According to r²SCAN, Ga5SnP2As2Sb2 (P1, no. 1) (near configuration) has a shortest distance between the two Sn atoms of 3.706 Å.

According to HSE, a (1 0 0)-oriented surface of potassium strontium ruthenium oxide (KSr2RuO5) (Immm, no. 71) (d_slab = 7.7 Å) (remark: not the ground state) has a calculated band gap of 2.18 eV.

At the GGA-PBEsol level, Ta2V2CN3 (P3m1, no. 156) shows a volume of 11.8 Å³/atom.

At the GGA-PBEsol level, B27-TiB shows a density of states within about 0.4 eV of the Fermi level of 0.542 states/eV per atom.

At the r²SCAN level, Zn substituting for Cd in MgCd2HgTe4 (Amm2) (1 in 8) shows a substitution energy of 0.07 eV.

According to HSE, a (101) film of BaPt4Al4 intermetallic (≈8-Å-thick layer with the outermost Al substituted by Zn, indices in the ordered crystal's lattice basis) (remark: doubtful) has a density of states within about 0.2 eV of the Fermi level of 0.419 states/eV per atom.

According to r²SCAN, a (1 1 0)-oriented surface of ordered W0.5Mo0.5Al (P4mm, no. 99) (d_slab = 11.4 Å) has a calculated band gap of 0.00 eV.

At the GGA-PBEsol level, a (0 1 0)-oriented surface of ZnGaNO (Pmc2_1, no. 26) (d_slab = 5.6 Å) shows a calculated band gap of 1.61 eV.